Computed values

Compound	Symmetry	System	Theory	Remark	Result
ZrPo	P63/mmc	-	MS1	-	calculated electronic band gap 0.0 eV
C46H44N6Se2	P-1	-	r2SCAN+D3(BJ)	-	frequency of the lowest Γ-point optical mode (negative values denote imaginary frequencies) 32.54 1/cm
MoMn2Al5	I4/mmm	uniaxial strain ∥ [100]: -1.5%	HSE	doubtful	average volume per atom 15 A^3/atom
Ti3Ru3GeSi2	P-62m	-	HSE	doubtful: it includes the strain energy of another functional's geometry	E_f -0.9 eV/atom
MgCrGaO4	Imma	-	GGA-PBEsol	not the ground state	lowest photon energy hν with α ≥ 10 μm⁻¹ 4.210 eV; power reflection coefficient at 589 nm 15.50 %; index of refraction at 589 nm 2.287; imaginary part of the refractive index at 589 nm 0.149; index of refraction at 193 nm 1.988; imaginary part of the refractive index at 193 nm 1.309
MoS3	P-42_1m	-	r²SCAN	-	electronic density of states near the Fermi level (within about 0.4 eV) 0.533 states/eV per atom
SnSiO3	P2/c	-	HSE	-	calculated lowest direct band-gap energy E_dir 3.476 eV
Cr2PdTe6	P-31m	-	r2SCAN+rVV10	-	electronic density of states near the Fermi level (within about 0.2 eV) 0.378 states/eV per atom; degree of spin polarisation around E_F 20.65 %; maximum local spin moment 3.104 μB
Pb5Se2I6	C2/m	-	DFT-LDA	-	electron band mass 0.45 mₑ
inverse perovskite Sr3SnO	-	sheared by +4.5% between the [110] and [001] axes	r²SCAN	-	elastic strain energy 7.279 meV/atom; shearing stress 1.888 GPa
Cs3Rb2CuBiSb	R3m	at a pressure of 2 GPa	BEEF-vdW	-	average volume per atom 41 A^3/atom
SiO2	P2_1/c	-	GGA-PBEsol	-	shortest Si–X distance (X in the first shell) 1.605 Å; longest Si bond length in the first coordination shell 1.625 Å